DFT results

When FeCoPt2 in I4/mmm is calculated with DFT-PBEsol, the heat of formation is -0.2 eV/atom.
When ZrAgAl in P-62m is calculated with DFT-HSE06 (remark: doubtful: it includes the strain energy of another functional's geometry), the heat of formation is -0.3 eV/atom.
We ran WC on Ca2NbN3 in C2/c (remark: doubtful: it includes the strain energy of another functional's geometry) and found that its heat of formation is -1.3 eV/atom.
When Mg2LaAu4Zn in R-3m is calculated with PET-OMAD-S (machine-learned potential), the heat of formation is -0.5 eV/atom.
We ran DFT-HSE06 on YIr2P2 in P4/nmm (remark: doubtful: it includes the strain energy of another functional's geometry) and found that its heat of formation is -1.2 eV/atom.
When Pb2SeTe in Pmmn is calculated with PET-OMat-S (machine-learned potential), the heat of formation is -0.5 eV/atom.
When Ni3Zn3Ga in R-3m is calculated with DFT-r2SCAN, the heat of formation is -0.3 eV/atom.
When Ni2InSnBi2 in P42/mcm is calculated with DFT-r2SCAN, the heat of formation is 0.0 eV/atom.
When InAl3P2Sb2 in Cmm2 is calculated with DFT (LDA) (remark: doubtful: it includes the strain energy of another functional's geometry), the heat of formation is -0.3 eV/atom.
We ran DFT-HSE06 on ZrNb2Co4Ge4 in Immm and found that its heat of formation is -0.3 eV/atom.
When Cd4ZnHg3Se4Te4 in Cm is calculated with DFT-r2SCAN (remark: doubtful: it includes the strain energy of another functional's geometry), the heat of formation is -0.4 eV/atom.
When LiSnAs in R-3m is calculated with N12, the heat of formation is -0.3 eV/atom.
When Ce4TeSe3F4 in I4mm is calculated with DFT-PBEsol, the heat of formation is -2.7 eV/atom.
When InGa3Al2N4P2 in C2 is calculated with mBEEF (remark: doubtful: it includes the strain energy of another functional's geometry), the heat of formation is -0.5 eV/atom.
When InBNP in Cm is calculated with DFT-HSE06 (remark: doubtful: it includes the strain energy of another functional's geometry), the heat of formation is 0.2 eV/atom.
We ran DFT (LDA) on KFeO3 in R-3m (remark: doubtful: it includes the strain energy of another functional's geometry) and found that its heat of formation is -1.8 eV/atom.